Simulation summary

Al₅As₄Sb [I4̄] (uniaxial strain ε = +0.75% along [001]) was studied in DFT (PBEsol), where its hole effective mass m_h* harmonically averaged over directions equals 0.234 m_e, its E_strained − E_unstrained equals 0.272 meV atom⁻¹ and its stress along the uniaxial loading direction (positive for tension) equals 0.511 GPa.
Rb2LiScH6 [Fm-3m] was studied in DFT (r2SCAN) (remark: doubtful), where its hole effective mass m_h* harmonically averaged over directions equals 1.955 m_e.